When MoV2 (Fd-3m) is calculated with MACE-MPA-0 (machine-learned potential), the formation enthalpy is 0.01 eV atom⁻¹.

When cesium calcium hydride (CsCaH3) (Pm-3m) is calculated with PBE+D3(BJ), the average volume per atom is 19.2 Å³/atom.

When cubic BAs (F-43m) is calculated with PBE+D4, the average electron effective mass is 0.29 m_e.

We ran LDA on PbGaGeH (P3m1) and found that its average volume per atom is 17.8 Å³/atom.